Simulation summary

When the etch step (*O)3SiCl + Cl2(g) → (*O)2SiCl2 + *OCl (Cl2 breaking the Si-O back bond) on α-cristobalite SiO2(101) with 4.9 Cl per nm² (1.63 nm² cell) is calculated with r²SCAN+rVV10 (remark: so low a frequency is only rough), the TS imaginary frequency (lower bound) is 156 cm-1.